Calculated properties

With r²SCAN, we obtain for Ta5P4 [I4/m] a L* value of 75, an a* (CIELAB colour) of 1, a CIELAB b* of 4 and a C* value in CIELAB color space of 5.
Calculations on Y2InBi [Cmcm] with r²SCAN+rVV10 yield an interband imaginary permittivity ε″ at 3 eV of 11 and an interband imaginary permittivity ε″ at 5 eV of 10.
With r²SCAN, we obtain for VNiGe [P21/m] a Bader volume averaged over V sites of 10.8 Å^3, a Bader volume averaged over Ni sites of 12.5 Å^3 and a Bader volume averaged over Ge sites of 16.1 Å^3.
Calculations on Ta3V8Mo [P3m1] with r²SCAN yield a g(E_F) of 0.55 per eV per atom.
With r²SCAN+rVV10, we obtain for HgSnI2 [R3m] an average electron effective mass of 0.32 m0.
With r²SCAN+U, we obtain for RbUGeO5 [C2/c] a V/N of 16.5 Å^3/atom.
Calculations on Cs2SiAs2 [Ibam] with r²SCAN+rVV10 yield a m*_h,∥c of 0.43 m0, a hole effective mass along the b axis of 1.3 m0 and a m_h* along a of 1.6 m0.
With HSE06+SOC, we obtain for Ag2CdGeTe2Se2 [Fmm2] a hole effective mass along the heaviest direction of 2.2 m0, a m_dh* of 0.37 m0 and an effective DOS N_v (T = 300 K) of 5.7e+18 per cm³.
With r²SCAN+rVV10 shifted to the HSE06 gap, we obtain for Cs2OsCl6 [I4/mmm] a long-wavelength limit of the optical refractive index n_∞ of 1.91, a high-frequency dielectric constant of 3.66, a refractive index at a wavelength of 589 nm of 1.92, a long-wavelength Δn of 0.026, a birefringence value (Δn) at λ = 589 nm of 0.192 and a direct-transition absorption onset at α = 1 × 10⁴ cm⁻¹ of 1.68 eV.
Calculations on RuPt2 [I4/mmm] with r²SCAN yield a heat of formation of 0.00 eV/atom.
Calculations on LaNi5P2 [Immm] with r²SCAN yield a C_abs/V of a small sphere in water (400–700 nm) of 19 μm²/μm³ and a C_abs/V of a small sphere in water (700–1350 nm) of 6.3 μm²/μm³.
With r²SCAN, we obtain for Cs3DyF6 [C2/m] a m_e* (DOS) of 0.50 m0, an effective DOS N_c (T = 300 K) of 8.8e+18 per cm³, an energy distance from the lowest conduction band to the next of 1.41 eV, an effective mass of a hole (m*_h) of 7.8 m0, a m_dh* of 9.4 m0 and an effective DOS N_v (T = 300 K) of 7.2e+20 per cm³.
With r²SCAN, we obtain for W5Sb4 [I4/m] a calculated bandgap of 0.00 eV.
Calculations on CuAmOSe [P4/nmm] with r²SCAN yield a magnitude of the Am spin magnetic moment with spin-orbit coupling of 5.27 μB and a net spin moment μ_S from a spin-orbit calculation of 5.84 μB per formula unit.
With r²SCAN+rVV10, we obtain for CsSrNbSe4 [P2_1/m] an E above hull of 20 meV/atom, a cohesion energy of 4.40 eV/atom and a density of 4.39 g cm⁻³.
With r²SCAN+rVV10 shifted to the HSE06 gap, we obtain for CsCuThSe3 [Cmcm] a calculated excess of the optical onset over the energy gap of 0.46 eV, a direct-transition absorption onset at α = 10 × 10⁴ cm⁻¹ of 3.51 eV, an absorption coefficient at 589 nm from direct transitions of 0.00 per μm and a maximum theoretical PV efficiency for a 0.5-micrometer-thick absorber (direct absorption only) of 4.3 %.